When WTa4SnO14 (Cc) (non-spin-polarized) is calculated with r²SCAN+rVV10, the calculated VBM–CBM gap is 1.77 eV.
When VBeYO4 (Cmcm) is calculated with a learned potential, on a structure that the potential relaxed and DFT didn't, the MLIP-relaxed volume (no DFT relaxation) is 10.19 A^3/atom, the E_f (MLIP energy and geometry, not DFT-relaxed) is -3.119 eV per atom and the ML-potential decomposition energy (negative if stable, structure relaxed by the potential and not by DFT) is 161 meV/atom.
We ran HSE06, with r²SCAN's spin-orbit correction on ordered Mg0.25Hg0.25Zn0.5Te (I-42m) (light: sun, lifetime: 1, gap: HSE06, bands: semilocal) and found that its calculated energy gap of the cell's light-absorbing material is 1.62 eV.
We ran PBEsol+DMFT at 600 K with a fixed double counting, paramagnetic on CuPd5V2 (P4/mmm) (double counting: fixed, bands: pbesol, kelvin: 600) and found that its DMFT bandgap E_g in the PM phase is 0.0 eV, its largest long-lived local moment along one axis in paramagnetic DMFT is 2.39 Bohr magnetons and its largest instantaneous local magnetic moment along one axis from DMFT is 2.79 Bohr magnetons.
We ran r²SCAN on the (120) surface of La4Mn3AlSi4B12 (C222) and found that its surface energy γ is 1.33 J m-2.
We ran r²SCAN+rVV10 on InLiS (P4/nmm) and found that its net magnetic moment μ is 0.00 μB/atom.
When SiBCP (R3m) is calculated with HSE06, the calculated minimum direct band gap is 3.39 eV.
We ran r²SCAN+rVV10 on BiRhCo (I-4m2) and found that its shear modulus is 19 GPa and its E is 54 GPa.